DFT results

C<sub>2</sub>H<sub>5</sub>(ads) → C<sub>2</sub>H<sub>4</sub>(ads) + H(ads) on the Ru(0001) surface; harmonic transition-state theory on RPBE//rev-vdW-DF2; log10 of the forward rate constant in s⁻¹ (200 °C) 9.6; log10 of the forward rate constant in s⁻¹ (300 °C) 10.1; log10 of the forward rate constant in s⁻¹ (400 °C) 10.5; log10 of the backward rate constant in s⁻¹ (300 °C, per site at unit coverages) 7.7
vapor-phase SiF<sub>2</sub> insertion into a bond of CuCl producing Cu(SiClF<sub>2</sub>); ωB97X-D3(BJ); Hirshfeld charge on the Cu in the product 0.31 e; Hirshfeld charge on the Si in the product 0.25 e
2H-WSe<sub>2</sub>, manganese dopant on a tungsten site; r2SCAN+rVV10 with HSE06 band edges (remark: such peaks were too low in GaN; this method missed its lab check on levels); emission peak if radiative (hole capture at charge -1) 0.87 eV
fcc Cu, substitutional beryllium; GGA-PBEsol (remark: this method missed its lab check); isotropic principal value of the elastic dipole (positive if it expands the crystal) -2.9 eV
Al<sub>0.67</sub>Sc<sub>0.33</sub>N:Ga (8.33 cat%), layered hexagonal structure with the layers fixed flat, fully relaxed, single Al<sub>28</sub>Sc<sub>16</sub>Ga<sub>4</sub>N<sub>48</sub> SQS; r2SCAN+rVV10; volume per cation site 21.99 Å³; c/a ratio 1.256
a-InGaZnO (In:Ga:Zn = 5:1:3), In atom (bonded to 5 O; 3.42 Å from the defect) at an O vacancy (charge +2; the missing O was bonded to 3 In and 1 Ga; nearest metals In at 2.3 Å, In at 2.3 Å, Ga at 2.5 Å, In at 2.6 Å and In at 3.4 Å); r²SCAN (remark: not checked against measurements; a learned potential made the glass; without the cell's charged background, about 0.2 eV higher per unit of positive charge; with the core hole its sign may differ); initial-state In 1s binding-energy shift (relative to its element's mean in the defect-free film) 0.07 eV; initial-state In 1s binding-energy shift (relative to the same atom without the defect) 0.15 eV
zinc-blende InSb (F-43m), Ge on In's site; DD-RSH-CAM + a hydrogenic model with r2SCAN's band mass (remark: an unsure finite-size correction; spin-orbit coupling matters here, and is left out; this method missed its lab check); transition level above valence band (+1/0) 0.44 eV; transition level below conduction band (+1/0) 0.00 eV
W (Im-3m), copper diffusion via vacancies, on the W sublattice, in a pair with one W vacancy; r²SCAN; Bader charge of Cu (in the lowest state) -0.23 e; magnetic moment of Cu (in the lowest state) 0.0 μB; relaxation volume (in the lowest state) -8.1 Å³; shortest Cu-W distance (in the lowest state) 2.70 Å
perovskite cell of 8 SrTiO<sub>3</sub> units with 4 of its strontium atoms replaced by calcium, one quasi-random cell, (001) film at -1% biaxial strain, space group Pm, pseudocubic axes a ≤ b, single domain at 0 K and fixed strain; GGA-PBEsol (remark: the same calculation in r2SCAN+rVV10 missed its lab check; the perovskite cell's tilts and polarity may come from its cation order; for one orientation of the dopants; the cell is polar, so this may be a frozen ferroelectric's response; r2SCAN+rVV10 missed a lab check of how strain shifts anatase's soft mode; omits the quantum motion that keeps real SrTiO3 non-polar); polarization induced by 1 MV/cm (normal to the film, in the softer sense) 6.74 μC/cm²; energy density stored at 1 MV/cm (normal to the film, in the softer sense) 3.73 J/cm³
gas-phase ion-pair formation e⁻ + V(O)Me → VO⁺ + CH3⁻ + e⁻; PBE0-D3(BJ)//ωB97X-D3(BJ) (remark: not checked against measurements); thermochemical threshold energy at 0 K 9.71 eV
TiSi (Pnma), Ti-rich by 0.2 at.%; RPBE + dilute-defect thermodynamics (remark: the same calculation in r2SCAN missed its lab check on diffusion in compounds; a lower path may exist); effective activation energy at 300 °C of diffusion by the Si antisite-vacancy pair, formation plus migration (along a) 12.76 eV; effective activation energy at 300 °C of diffusion by the Ti antisite-vacancy pair, formation plus migration (along a) 2.74 eV
TiN(111) surface with 1 ML of F at the lattice positions of the next N layer, HfCl4 adsorbed, simulation cell cross-section 0.93 nm²; r2SCAN+rVV10; change in the cell's dipole moment on adsorption (positive if its positive end points outward) -0.04 e Å; change in work function on adsorption 0.08 eV; zero-point correction to the adsorption energy 0.01 eV; harmonic entropy of adsorption (250 °C, 1 bar) -158 J/(mol K)
aqueous [In(C2O4)2(H2O)2]⁻, distorted octahedral, singlet, ligand bound by 4 carboxyl O; ligand, in any protonation state: oxalate; ωB97M-V/SMD//B3LYP-D4 with no outer waters; HOMO energy -9.998 eV; LUMO energy (may be a diffuse state) 0.335 eV; continuum solvation energy -446.1 kJ/mol; dipole moment (about the center of mass) 22.68 D
[Ga(C<sub>6</sub>H<sub>4</sub>O<sub>2</sub>)(OH)(H<sub>2</sub>O)<sub>3</sub>]⁰(aq), octahedral, singlet, ligand bound by 2 phenolic O; ligand, in any protonation state: catecholate; B3LYP-D4/C-PCM with no outer waters; bond length from Ga to the ligand's phenolic O 1.932 Å; bond length from Ga to hydroxide 1.863 Å; shortest bond length from Ga to water 2.145 Å; longest bond length from Ga to water 2.153 Å
gas-phase ion-pair formation e⁻ + ZrCpH → ZrH⁺ + Cp⁻ + e⁻; B2GP-PLYP-D3(BJ)//ωB97X-D3(BJ) (remark: not checked against measurements); thermochemical threshold energy at 0 K 9.63 eV
SiF<sub>3</sub>-NH<sub>2</sub> + H<sub>3</sub>O⁺ acid hydrolysis reaction in water (Si–N cleavage, silicon nitride cluster model), 3 additional explicit H₂O, etchant at 1 mol L⁻¹, associative reaction path; r2SCAN-D4/SMD//B3LYP-D4 (remark: this method missed its lab check; probably too high, as the hydronium must stay beside the bond); Gibbs energy of the reactant complex relative to the separated reactants (25 °C) 32.8 kJ/mol; Gibbs energy of the first transition state relative to the separated reactants (Si-O forms and H transfer, 25 °C) 49.5 kJ/mol; Gibbs energy of the first intermediate relative to the separated reactants (adduct, 25 °C) 32.0 kJ/mol; Gibbs energy of the second intermediate relative to the separated reactants (adduct, 25 °C) -21.2 kJ/mol; Gibbs energy of the third intermediate relative to the separated reactants (adduct, 25 °C) -31.7 kJ/mol; Gibbs energy of the fourth transition state relative to the separated reactants (Si-N breaks and 3 H transfers, 25 °C) 13.5 kJ/mol